Calculated properties

[HSE06 hybrid DFT] Tl3PO4 (P63): theoretical band gap = 3.43 eV